First-principles data

Within HSE06 hybrid DFT, a (010)-oriented MnPt6Zn5 surface in Cmmm (film 6.0 angstroms in thickness) (remark: not the ground state; doubtful: it includes the strain energy of another functional's geometry) is found to have a surface formation energy of 1.6 J/m^2.
Within HSE06 hybrid DFT, a (010)-oriented RuInO4 surface in P2/c (film 11.4 angstroms in thickness) (remark: not the ground state) is found to have a surface formation energy of 0.9 J/m^2.
a (10-10)-oriented Ca2MgAg3 surface in P-3m1 (film 8.7 angstroms in thickness) was studied in BEEF-vdW (remark: doubtful: it includes the strain energy of another functional's geometry), where its surface formation energy equals 0.7 J/m^2.
Within DFT (PBEsol), the (110) surface of La5Ag4Cu in P4/mmm (10.4 Å film) is found to have a surface formation energy of 0.8 J/m^2.
a (010)-oriented Ti2Ni2GeSi surface in Pmc21 (film 21.1 angstroms in thickness) was studied in MACE-MPA-0 (machine-learned potential), where its surface formation energy equals 2.1 J/m^2.
The (110) surface of TaAl in I41/amd (11.1 Å film) was studied in HSE03 (remark: doubtful: it includes the strain energy of another functional's geometry), where its surface formation energy equals 2.4 J/m^2.
a (11-20)-oriented InAl3BAs5 surface in R3m (film 3.9 angstroms in thickness) was studied in HSE06 hybrid DFT (remark: doubtful: it includes the strain energy of another functional's geometry), where its surface formation energy equals 0.4 J/m^2.
a (100)-oriented Ca2CrN3 surface in P-1 (film 4.7 angstroms in thickness) was studied in optB86b-vdW (remark: doubtful: it includes the strain energy of another functional's geometry), where its surface formation energy equals 1.1 J/m^2.
a (001)-oriented Zr2AuC surface in Cmcm (film 4.7 angstroms in thickness) was studied in PET-OMat-S (machine-learned potential), where its surface formation energy equals 1.4 J/m^2.
Within WC, a (110)-oriented Rb2PdCl3I surface in Amm2 (film 4.1 angstroms in thickness) (remark: doubtful: it includes the strain energy of another functional's geometry) is found to have a surface formation energy of 0.1 J/m^2.
a (111)-oriented L12 VPd3 surface (film 8.9 angstroms in thickness) was studied in DFT-LDA (remark: doubtful: it includes the strain energy of another functional's geometry), where its surface formation energy equals 2.2 J/m^2.
a (010)-oriented Ag3BiTe4 surface in Pmn21 (film 15.5 angstroms in thickness) was studied in HSE06 hybrid DFT (remark: doubtful: it includes the strain energy of another functional's geometry), where its surface formation energy equals 0.2 J/m^2.